Simulation summary

r²SCAN+rVV10 shifted to the HSE06 gap predicts that Ba(OH)2·H2O in Pmc21 has a long-wavelength refractive index of 1.63, an optical permittivity ε_opt of 2.66, a refractive index n (λ = 589 nm) of 1.64, a Δn(λ → ∞) of 0.035, a Δn at 589 nm of 0.037 and an Abbe no. of 64.
In the lab, SiO2 (amorphous) shows a refractive index of 1.46 (glass). In the lab, SiO2 (quartz, P3121) shows a size of the birefringence of 0.009 (approximate value). In the lab, SiO2 (α-quartz, P3121) shows an electronic permittivity of 2.4. r²SCAN shifted to the HSE06 gap gives SiO2 in P21/c a long-wavelength refractive index of 1.47, an optical permittivity ε_opt of 2.16, a refractive index n (λ = 589 nm) of 1.48, a Δn(λ → ∞) of 0.005, a Δn at 589 nm of 0.005 and an Abbe no. of 91.
r²SCAN shifted to the HSE06 gap gives monoclinic B₂EuH₆ in C2/m a long-wavelength refractive index of 1.95, an optical permittivity ε_opt of 3.81, a refractive index n (λ = 589 nm) of 2.02, a Δn(λ → ∞) of 0.073, a Δn at 589 nm of 0.099 and an Abbe no. of 16.
r²SCAN+rVV10 shifted to the HSE06 gap predicts that Hg2TcBr8 in C2/m has a long-wavelength refractive index of 2.31, an optical permittivity ε_opt of 5.34, a refractive index n (λ = 589 nm) of 2.65, a Δn(λ → ∞) of 0.099, a Δn at 589 nm of 0.142 and an energy at which direct absorption first reaches 1 per micrometre of 2.22 eV.
r²SCAN+rVV10 shifted to the HSE06 gap gives KCdPdCl6 in C2 a long-wavelength refractive index of 1.91, an optical permittivity ε_opt of 3.65, a refractive index n (λ = 589 nm) of 2.00, a Δn(λ → ∞) of 0.073, a Δn at 589 nm of 0.169 and an energy at which direct absorption first reaches 1 per micrometre of 2.01 eV.
r²SCAN+rVV10 shifted to the HSE06 gap predicts that monoclinic Ag₂CaCl₈In in P2/m has a long-wavelength refractive index of 2.76, an optical permittivity ε_opt of 7.61, a refractive index n (λ = 589 nm) of 2.05, a Δn(λ → ∞) of 2.005, a Δn at 589 nm of 0.477 and an energy at which direct absorption first reaches 1 per micrometre of 0.73 eV.
r²SCAN shifted to the HSE06 gap+SOC predicts that K3ScU2O9 in P-3m1 has a long-wavelength refractive index of 2.03, an optical permittivity ε_opt of 4.12, a refractive index n (λ = 589 nm) of 2.10, a Δn(λ → ∞) of 0.012, a Δn at 589 nm of 0.016 and an Abbe no. of 21.
r²SCAN+rVV10 shifted to the HSE06 gap predicts that orthorhombic GeS₂Sn in Pmc2₁ has a long-wavelength refractive index of 3.40, an optical permittivity ε_opt of 11.6, a refractive index n (λ = 589 nm) of 4.36, a Δn(λ → ∞) of 0.143, a Δn at 589 nm of 0.151 and an energy at which direct absorption first reaches 1 per micrometre of 1.83 eV.